Simulation summary

When a PKA on the O sublattice of SiO2 (α-quartz type, PKA coordinated by 2 Si, 180-atom supercell, 0 K, recoil direction [-0.37 -0.63 1 -0.83], 23° from the direction to a bonded neighbor, impact parameter 0.6 Å with the Si atom 1.5 Å ahead, PKA energy 35.7 eV, single trajectory) is calculated with r2SCAN molecular dynamics, the time of the highest potential energy is 49.6 fs, the distance of the struck atom from its site (at the highest potential energy) is 1.62 Å, the closest O-O approach in the cell is 1.67 Å, the closest O-Si approach in the cell is 1.08 Å and the closest Si-Si approach in the cell is 2.51 Å. When a PKA on the C sublattice of C (space group No. 227) (184-atom simulation box at 0 K, one trajectory at recoil energy 27.1 eV, 4 bonded C neighbours, knock-on along [-0.04 -0.73 1] at 35° to the direction towards one of them, C atom 2.5 Å forward along the recoil axis and 0.4 Å off it) is calculated with r2SCAN molecular dynamics, the time of the highest potential energy is 17.6 fs, the distance of the struck atom from its site (at the highest potential energy) is 1.67 Å and the closest C-C approach in the cell is 1.10 Å. We ran r2SCAN molecular dynamics on a recoiling Ge atom in Ge (space group Fd-3m) (bonded to 4 Ge, 144-atom cell at 0 K, kicked along [-1 -0.52 -0.09], 43° from pointing at a bonded neighbour, on a line that passes 1.2 Å from the Ge atom 3.8 Å ahead, one trajectory after a recoil of 17.2 eV) and found that its time of the highest potential energy is 161.1 fs, its distance of the struck atom from its site (at the highest potential energy) is 3.40 Å and its closest Ge-Ge approach in the cell is 1.93 Å. When a PKA on the Si sublattice of Si3N4 (structure: β-Si3N4, coordination: 4 N, cell: 182 atoms, temperature: 0 K, knock-on direction: [0.23 0.03 -0.26 1], angle from direction to a bonded neighbor: 60°, impact parameter: 1.2 Å to N 3.4 Å ahead, recoil energy: 35.7 eV, one trajectory) is calculated with r2SCAN molecular dynamics, the time of the highest potential energy is 49.1 fs, the distance of the struck atom from its site (at the highest potential energy) is 3.66 Å, the closest N-N approach in the cell is 2.45 Å, the closest N-Si approach in the cell is 1.41 Å and the closest Si-Si approach in the cell is 1.88 Å. We ran r2SCAN molecular dynamics on a recoiling Si atom in Si (space group Fd-3m) (bonded to 4 Si, 144-atom cell at 0 K, kicked along [0.33 0.32 1], 30° from pointing at a bonded neighbour, on a line that passes 1.2 Å from the Si atom 2.0 Å ahead, one trajectory after a recoil of 24.8 eV) and found that its time of the highest potential energy is 104.7 fs, its distance of the struck atom from its site (at the highest potential energy) is 4.51 Å and its closest Si-Si approach in the cell is 1.65 Å. We ran r2SCAN molecular dynamics on a PKA on the O sublattice of MgO (space group No. 225) (184-atom simulation box at 0 K, one trajectory at recoil energy 35.7 eV, 6 bonded Mg neighbours, knock-on along [-0.38 0.53 1] at 33° to the direction towards one of them, Mg atom 1.8 Å forward along the recoil axis and 1.1 Å off it) and found that its time of the highest potential energy is 62.7 fs, its distance of the struck atom from its site (at the highest potential energy) is 3.37 Å, its closest Mg-Mg approach in the cell is 2.12 Å, its closest Mg-O approach in the cell is 1.31 Å and its closest O-O approach in the cell is 1.27 Å. We ran r2SCAN molecular dynamics on a recoiling Si atom in SiGe (space group F-43m) (bonded to 4 Ge, 144-atom cell at 0 K, kicked about 3° off [100], 53° from pointing at a bonded neighbour, on a line that passes 1.8 Å from the Ge atom 4.2 Å ahead, one trajectory after a recoil of 18.8 eV) and found that its time of the highest potential energy is 149.0 fs, its distance of the struck atom from its site (at the highest potential energy) is 5.69 Å, its closest Ge-Ge approach in the cell is 2.64 Å, its closest Ge-Si approach in the cell is 1.90 Å and its closest Si-Si approach in the cell is 1.82 Å. We ran r2SCAN molecular dynamics on a PKA on the N sublattice of AlN (space group No. 186) (wurtzite, PKA bonded to 4 Al, 192-atom supercell at 0 K, recoil direction [-1 0.57 0.43 0.55], 33° from the direction to a bonded neighbor, impact parameter 1.0 Å with the Al atom 1.6 Å ahead, single trajectory at a PKA energy of 20.6 eV) and found that its time of the highest potential energy is 57.0 fs, its distance of the struck atom from its site (at the highest potential energy) is 2.82 Å, its closest Al-Al approach in the cell is 2.46 Å, its closest Al-N approach in the cell is 1.35 Å and its closest N-N approach in the cell is 1.41 Å. When a recoiling As atom in GaAs (space group F-43m) (bonded to 4 Ga, 144-atom cell at 0 K, kicked along [0.75 0.4 1], 54° from pointing at a bonded neighbour, on a line that passes 1.3 Å from the As atom 3.8 Å ahead, one trajectory after a recoil of 14.3 eV) is calculated with r2SCAN molecular dynamics, the time of the highest potential energy is 169.8 fs, the distance of the struck atom from its site (at the highest potential energy) is 4.55 Å, the closest As-As approach in the cell is 2.15 Å, the closest As-Ga approach in the cell is 2.09 Å and the closest Ga-Ga approach in the cell is 2.46 Å.